Simulation summary

crystal, symmetry, system, theory, remark, spin-up minus spin-down electron count in the atom's Voronoi cell [electrons]
diamond cubic Si, Fd-3m, "Ga on Si's site next to In on Si's site, charge -1, spin 1/2, about C3v symmetry, nucleus: Si with 4 Si at 2.35 to 2.36 Å, 5.78 Å from the atom with the most spin, mean of 3 alike", r2SCAN on HSE06 geometries, -, 0.016
4H-SiC, -, "N_C-F_C, 4H polytype, charge +1, spin 1/2, on the hexagonal site of C and the quasi-cubic site of C, about C1 symmetry, nucleus: C with 4 Si at 1.88 Å, 4.93 Å from the atom with the most spin", r2SCAN on HSE06 geometries, this charge is never the stable one, 0.035